We ran HSE06 on ZnAgCd2Sr (Fmm2) and found that its volume is 25 Å³/atom.
When Bi2Sn2Te4S (Cm) is calculated with HSE06, the calculated band gap is 0.0 eV.